| crystal | case | method | remark | result |
|---|---|---|---|---|
| surface reaction SiHF3_ads → SiF3_ads + H_ads on single-crystal Mo(111) | - | harmonic transition-state theory on optB88-vdW//rev-vdW-DF2 | the same calculation in rev-vdW-DF2 missed its lab check on barriers; it probably has a faster way to split; no saddle was found on the path | log10 of the forward rate constant in s⁻¹ (200 °C) 12.3; log10 of the forward rate constant in s⁻¹ (300 °C) 12.5; log10 of the forward rate constant in s⁻¹ (400 °C) 12.7; log10 of the backward rate constant in s⁻¹ (300 °C, per site at unit coverages) -1.8; log10 of the reaction probability per collision from the gas (300 °C) -0.2 |
| the reaction Ru(Me-amd)2(CO)2* → Ru(Me-amd)(CO)2* + Me-amd* on Ru(0001) precovered with 5.0 H per nm² | 1.59 nm² cell, Me-amd: N,N'-dimethylacetamidinate | harmonic transition-state theory on RPBE//rev-vdW-DF2 | the search may have missed a lower arrangement of the layer; DFT didn't follow the whole path; may be too fast, as any rise to the separated fragments isn't counted | log10 of the forward rate constant in s⁻¹ (200 °C) 12.6; log10 of the forward rate constant in s⁻¹ (300 °C) 12.8; log10 of the forward rate constant in s⁻¹ (400 °C) 12.9; log10 of the reaction probability per collision from the gas (300 °C, if the layer doesn't block it) -10.5 |